At the ωB97M-V//ωB97X-D3(BJ) level, gaseous Ti(MeCp)I3 (name: triiodo(methylcyclopentadienyl)titanium) shows a Ti 3d character of the excess-electron orbital in the relaxed anion of 74 %, an I 5p character of the excess-electron orbital in the relaxed anion of 18 %, a proportion of the added electron's orbital lying outside the occupied shells of the free atoms at the optimized anion geometry of 5 % and an excess-electron orbital RMS radius (optimised anion) of 1.6 Å.

At the ωB97M-V//ωB97X-D3(BJ) level, gaseous TiCl3(NH3) (name: amminetrichlorotitanium) shows a Ti 3d character of the excess-electron orbital in the relaxed anion of 84 %, a Cl 3p character of the excess-electron orbital in the relaxed anion of 9 %, a proportion of the added electron's orbital lying outside the occupied shells of the free atoms at the optimized anion geometry of 6 % and an excess-electron orbital RMS radius (optimised anion) of 1.2 Å.

According to ωB97M-V//ωB97X-D3(BJ), gaseous TiCl(OMe)2 (name: chlorodimethoxotitanium) (remark: a ground state's spin is unsure) has a Ti 3d character of the excess-electron orbital in the relaxed anion of 86 %, a Cl 3p character of the excess-electron orbital in the relaxed anion of 6 %, a proportion of the added electron's orbital lying outside the occupied shells of the free atoms at the optimized anion geometry of 6 % and an excess-electron orbital RMS radius (optimised anion) of 1.2 Å.

According to ωB97M-V//ωB97X-D3(BJ), gaseous TiO(OH) (name: hydroxooxotitanium) (remark: a ground state's spin is unsure) has a Ti 3d character of the excess-electron orbital in the relaxed anion of 84 %, a proportion of the added electron's orbital lying outside the occupied shells of the free atoms at the optimized anion geometry of 10 % and an excess-electron orbital RMS radius (optimised anion) of 1.3 Å.

At the ωB97M-V//ωB97X-D3(BJ) level, gaseous Ti(C5Me5)(OMe)3 (name: trimethoxo(pentamethylcyclopentadienyl)titanium) shows a Ti 3d character of the excess-electron orbital in the relaxed anion of 80 %, a C 2p character of the excess-electron orbital in the relaxed anion of 7 %, an O 2p character of the excess-electron orbital in the relaxed anion of 5 %, a proportion of the added electron's orbital lying outside the occupied shells of the free atoms at the optimized anion geometry of 5 % and an excess-electron orbital RMS radius (optimised anion) of 1.3 Å.

According to ωB97M-V//ωB97X-D3(BJ), gaseous Ti(SiCl3)Cl3 (name: trichloro(trichlorosilyl)titanium) has a Ti 3d character of the excess-electron orbital in the relaxed anion of 80 %, a Cl 3p character of the excess-electron orbital in the relaxed anion of 14 %, a proportion of the added electron's orbital lying outside the occupied shells of the free atoms at the optimized anion geometry of 7 % and an excess-electron orbital RMS radius (optimised anion) of 1.3 Å.

According to ωB97M-V//ωB97X-D3(BJ), gaseous TiHCl3 (name: trichlorohydridotitanium) has a Ti 3d character of the excess-electron orbital in the relaxed anion of 80 %, a Cl 3p character of the excess-electron orbital in the relaxed anion of 12 %, a proportion of the added electron's orbital lying outside the occupied shells of the free atoms at the optimized anion geometry of 8 % and an excess-electron orbital RMS radius (optimised anion) of 1.2 Å.

At the ωB97M-V//ωB97X-D3(BJ) level, gaseous TiCp(OMe)2 (name: (cyclopentadienyl)dimethoxotitanium) (remark: a ground state's spin is unsure; more diffuse functions might bind the anion more; the ion is at best metastable) shows a Ti 3d character of the excess-electron orbital in the relaxed anion of 76 %, a Ti 4s character of the excess-electron orbital in the relaxed anion of 14 %, a C 2p character of the excess-electron orbital in the relaxed anion of 6 % and an excess-electron orbital RMS radius (optimised anion) of 1.6 Å.

According to ωB97M-V//ωB97X-D3(BJ), gaseous TiCl3(StBu) (name: (tert-butanethiolato)trichlorotitanium) has a Ti 3d character of the excess-electron orbital in the relaxed anion of 77 %, a Cl 3p character of the excess-electron orbital in the relaxed anion of 12 %, a proportion of the added electron's orbital lying outside the occupied shells of the free atoms at the optimized anion geometry of 8 % and an excess-electron orbital RMS radius (optimised anion) of 1.4 Å.

At the ωB97M-V//ωB97X-D3(BJ) level, gaseous TiCl2(NMe2)2 (name: dichlorobis(dimethylamido)titanium) shows a Ti 3d character of the excess-electron orbital in the relaxed anion of 85 %, a Cl 3p character of the excess-electron orbital in the relaxed anion of 7 %, a proportion of the added electron's orbital lying outside the occupied shells of the free atoms at the optimized anion geometry of 6 % and an excess-electron orbital RMS radius (optimised anion) of 1.2 Å.

According to ωB97M-V//ωB97X-D3(BJ), gaseous TiF3 (name: titanium trifluoride) has a Ti 3d character of the excess-electron orbital in the relaxed anion of 66 %, a Ti 4s character of the excess-electron orbital in the relaxed anion of 31 % and an excess-electron orbital RMS radius (optimised anion) of 1.6 Å.

At the ωB97M-V//ωB97X-D3(BJ) level, gaseous TiCl3(OtBu) (name: (tert-butoxo)trichlorotitanium) shows a Ti 3d character of the excess-electron orbital in the relaxed anion of 73 %, a Cl 3p character of the excess-electron orbital in the relaxed anion of 15 %, a proportion of the added electron's orbital lying outside the occupied shells of the free atoms at the optimized anion geometry of 9 % and an excess-electron orbital RMS radius (optimised anion) of 1.3 Å.

At the ωB97M-V//ωB97X-D3(BJ) level, gaseous TiCp(NH2)3 (name: triamido(cyclopentadienyl)titanium) shows a Ti 3d character of the excess-electron orbital in the relaxed anion of 86 %, a H 1s character of the excess-electron orbital in the relaxed anion of 5 %, a proportion of the added electron's orbital lying outside the occupied shells of the free atoms at the optimized anion geometry of 5 % and an excess-electron orbital RMS radius (optimised anion) of 1.2 Å.